formula  case  method  electron work function [eV]  measured
(01-12)-oriented 33R-silicon carbide surface  top layer C, then Si, C, Si (out of SiC) and C  r2SCAN meta-GGA  5.21  SiC (phase not stated): work function 3.5 eV (thermionic emission)